Calculated properties

crystal	symmetry	method	result
BiSc3Te2	R-3m	r²SCAN	mean linear thermal expansion at 300 K in the full quasi-harmonic approximation by r2SCAN 13.4 10⁻⁶/K; share of the positive part of the expansion at 300 K that modes with a negative Grüneisen parameter cancel, by r2SCAN 0.00 %
Mg₂NiO₈Ta₂	C2/c	HSE06, on the structure from r2SCAN+U	electronic permittivity 3.90